Simulation summary

the gas-phase oxygen transfer Co(CH2CHCH2)(CO)2 + N2O → CoO(CH2CHCH2)(CO)2 + N2
functional: ωB97X-D3(BJ)
remark: a species has a lower, rearranged form
Co-O distance (new bond in the first product): 1.69 Å
Co-O Mayer bond order (new bond in the first product): 1.39
Hirshfeld charge on the Co in the first product: 0.09 e

gaseous Co(acac)(C2H4)⁺, quartet, cation of: (acetylacetonato)(ethylene)cobalt
functional: ωB97X-D3(BJ)
Co-O distance (center to ligand): 1.854 Å
shortest Co-C distance (center to ligand): 2.221 Å
longest Co-C distance (center to ligand): 2.267 Å
smallest C2H4-Co-O angle: 127 degrees
largest C2H4-Co-O angle: 129 degrees
O-Co-O angle: 99 degrees